Calculated properties

| formula | space group | theory | remark | result |
|---|---|---|---|---|
| Nb3V3As2 | R32 | DFT-r2SCAN | doubtful | average DOS within approximately ±0.2 eV of the Fermi level 0.494 states/eV per atom |
| C1 N1 Ti1 W1 | R3m | r2SCAN+rVV10 | - | average DOS within approximately ±0.2 eV of the Fermi level 0.319 states/eV per atom; Fermi-surface average of v<sub>F</sub> 6.531 10⁵ m/s |
| Sc1 Si2 V1 | Pmc2<sub>1</sub> | DFT-PBE | - | average DOS within approximately ±0.2 eV of the Fermi level 0.374 states/eV per atom |
| fcc indium metal | - | DFT-PBE | - | average DOS within approximately ±0.2 eV of the Fermi level 0.455 states/eV per atom; Fermi-surface average of v<sub>F</sub> 14.31 10⁵ m/s |